First-principles data

Crystal; Symmetry; Case; Theory; Remark; Result
amorphous InGaZnO4; -; Cr on In's site; HSE06; "this method missed its lab check; a learned potential made the glass; only 3 of 6 sites gave a value; often inside a band"; standard deviation over sites of the vertical level above valence band (charge +2 to +3) 0.27 eV
Na₃IrCl₇; No. 8; -; r²SCAN+rVV10; -; distance to the valence top of the other spin 0.17 eV
calcium metagermanate wollastonite; No. 2; lanthanum on the calcium site (LaCa), 2i, frac. coords. 0.26 0.43 0.71, growth conditions minimizing the defect's E_form; r²SCAN with HSE06 band edges; -; formation energy with Fermi level in mid gap -0.51 eV
EuSnTeO₆; No. 149; -; r²SCAN; -; "rms displacement at 298 K (Eu, c) 0.074 Å; rms displacement at 298 K (Eu, perpendicular to c) 0.090 Å; rms displacement at 298 K (Sn, c) 0.084 Å; rms displacement at 298 K (Sn, perpendicular to c) 0.062 Å; rms displacement at 298 K (Te, c) 0.075 Å; rms displacement at 298 K (Te, perpendicular to c) 0.059 Å"
alpha-quartz-type iron phosphate; No. 152; evaluated at temperature T = 300 K; r²SCAN+U; -; "lattice thermal conductivity 2.7 W/(m K); isotopically pure lattice thermal conductivity 2.7 W/(m K); lattice thermal conductivity in 100 nm grains 2.1 W/(m K); lattice thermal diffusivity 1.4 mm²/s; heat capacity weighted anharmonic linewidth percent of frequency 2.3"
Y₂Co(SO₄)₂(TeO₃)₂; No. 2; evaluated at temperature T = 300 K; r²SCAN+U; -; "median speed (heat carriers along the worst direction) 1.2 km/s; median lifetime (heat carriers along the worst direction) 4.7 ps"
CrRuRhGe; No. 216; -; r²SCAN + spin-orbit coupling; -; "orbital moments (spins along [1 −1 1], Cr) 0.011 μB; orbital moments (spins along [1 −1 1], Ru) 0.007 μB; orbital moments (spins along [110], Cr) 0.012 μB"
Sc3Ni4Si4; Immm; -; r²SCAN; -; colour CIELAB (a*) -3
AuSnSe4; C2/m; -; r²SCAN+rVV10; -; "field gradient Vzz (Au) -11.2 ×10²¹ V/m²; field gradient's asymmetry (Au) 0.12; quadrupole coupling size (Au) 148 MHz; highest NQR line (Au) 74.3 MHz"
rhombohedral lanthanum aluminate; -; hydrogen-magnesium pair (Hᵢ–Mg(Al)); HSE06; a level of Mg_Al–H_i may be missing; "transition level above valence band (+2/+1) 0.08 eV; transition level below conduction band (+2/+1) 5.38 eV; transition level above valence band (+1/0) 0.20 eV; transition level below conduction band (+1/0) 5.26 eV; transition level above valence band (0/-2) 4.45 eV; transition level below conduction band (0/-2) 1.01 eV"
P-3m1 Sb2Te(0001) on Cmcm TlI(001); -; -; r²SCAN+rVV10 with HSE06 band edges; this method failed a lab check: a barrier's change between two metals on one substrate; electron barrier 0.88 eV
La₂SiO₅ (lanthanum oxyorthosilicate); No. 15; zirconium on the lanthanum site (ZrLa), 8f site, fractional coordinates 0.15, 0.12, 0.83; r²SCAN with HSE06 band edges; -; transition level below conduction band (0/-1) 0.55 eV
ilmenite-type magnesium titanate; -; lithium on the magnesium site (LiMg), under the most favorable growth conditions for the defect; r²SCAN with HSE06 band edges; -; formation energy with Fermi level in mid gap 0.31 eV
La₂Pt₅Zn₃; No. 72; -; r²SCAN; -; "field gradient's asymmetry (La) 0.86; highest NQR line (La) 1.64 MHz"
LiSi2N3; Cmc21; -; r²SCAN; signs depend on the cell's orientation; "second-harmonic coefficient (d32) 0.63 pm/V; second-harmonic coefficient (d33) -0.42 pm/V"
NaTl₂RuCl₆; No. 225; -; r²SCAN+rVV10; -; "mean Bader charge (Na) 0.88 e; mean Bader charge (Tl) 0.80 e; mean Bader charge (Ru) 1.24 e; mean Bader charge (Cl) -0.62 e"
Ca₂Ir₂O₇; No. 227; -; r²SCAN; -; "width of clear window above plasmon 0.09 eV; plasmonic quality −ε1/ε2 at 633 nm 0.53; sunlight absorbed by an opaque piece 51 %; daylight through a 10 nm film 87 %"
VCrGa; No. 156; -; r²SCAN + spin-orbit coupling; -; "magnetic anisotropy constant -0.045 MJ/m³; magnetic anisotropy energy -0.0057 meV per magnetic atom"
RbSbBrF₃; No. 2; tin on the antimony site (SnSb), under the most favorable growth conditions for the defect; r²SCAN with HSE06 band edges; further charges may be stable; formation energy with Fermi level in mid gap 0.52 eV
ScHf₂Ir₉; No. 123; -; r²SCAN; -; field gradient Vzz (Hf) -0.60 ×10²¹ V/m²
YWC₂; No. 62; -; r²SCAN + spin-orbit coupling; The undoped crystal's own electrons and holes change the coefficient by 10 μV/K or more up to 10²¹ per cm³ at 300 K, up to 10²¹ at 600 K and up to 10²¹ at 900 K, and the second set's often at heavier doping and lower temperature too. Those values, of which some even have their sign reversed, hang on the overlap, and on giving electrons and holes the same relaxation time. r2SCAN can close a real gap. HSE06 gives these bands no gap; undoped Seebeck coefficient (c, 900 K) -32 μV/K
Rh₂PtIn; No. 119; -; r²SCAN + spin-orbit coupling; -; "magnetic anisotropy constant -7.16 MJ/m³; magnetic anisotropy energy -1.4 meV per magnetic atom"
MnPd₇Sb₂; No. 139; -; r²SCAN + spin-orbit coupling; -; "orbital moments (spins along c, Mn) 0.016 μB; orbital moments (spins along a, Mn) 0.014 μB"
Mo₂O₄(P₂O₇); No. 62; missing oxygen atom (VO), 4c position, (x, y, z) = (0.05, 0.25, 0.08); DD-RSH-CAM; further charges may be stable; "transition level above valence band (+1/0) 3.75 eV; transition level below conduction band (+1/0) 2.48 eV"
Ca₃MgIn₂; No. 65; -; r²SCAN; -; width of hyperbolic range 0.00 eV
Y₃MnAlS₇; No. 173; -; r²SCAN; -; "mean field temperature 353 K; magnon bandwidth 37 meV; fastest magnon speed 17 km/s"
MgNi₂O₄; No. 12; -; r²SCAN+U; -; "effective density of valence states at 300 K 4e+19 per cm³; distance to the next valence band of its spin 0.03 eV; distance to the valence top of the other spin 1.16 eV"
SbAsS₃; No. 62; electron transport; HSE06 + spin-orbit coupling; -; highest power factor over relaxation time (with a coefficient of at least 100 microvolt per K, 300 K) 13 ×10¹⁰ W/(m K² s)
Y₂MnC₂; No. 62; -; r²SCAN + spin-orbit coupling; -; orbital moments (spins along a, Mn) 0.007 μB
tetragonal perovskite strontium hafnate; -; nickel on the hafnium site (NiHf); r²SCAN with HSE06 band edges; "further charges may be stable; The perfect crystal gains by a distortion that a defect or a carrier set off in another calculation, so it is probably unstable at 0 K, and these numbers are for the undistorted form"; transition level below conduction band (-2/-3) 0.03 eV
I41md NbAs(001) on P21 HfZrO4(001) [ferroelectric hafnia (100)]; -; -; r²SCAN+rVV10; -; "shortest distance across 2.20 Å; interface dipole -0.01 eV"
Hf₃CoIrCuAl₃; No. 174; -; r²SCAN; -; "field gradient Vzz (Ir) 42.0 ×10²¹ V/m²; field gradient's asymmetry (Ir) 0.00; quadrupole coupling size (Ir) 828 MHz; highest NQR line (Ir) 414 MHz"